Simulation summary

According to MACE-MPA-0 (machine-learned potential), a Cl-on-O substitution (Cl_{O}) in tetragonal zirconia (substitution level 1/16) has a substitution energy of 4.78 eV.
At the r²SCAN level, a (0 0 1)-oriented surface of W-Pt compound WPt (Pmma) (film 15.0 angstroms in thickness) (remark: doubtful: it includes the strain energy of another functional's geometry) shows a surface energy of 2.41 J m-2.
At the PBEsol+SOC level, a slab model of the (111) surface of Rb₂S (rubidium sulfide) (approximately 9 Å thick) shows a calculated VBM–CBM gap of 1.76 eV.
At the WC level, the Ni-Cu compound NiCu (C2/m) shows a density of states within about 0.2 eV of the Fermi energy of 1.049 states/eV per atom, a mean carrier speed at the Fermi energy of 2.413 10⁵ m/s, a near-EF spin polarization of -47.05 % and a highest spin moment of any atom of 0.250 Bohr magnetons.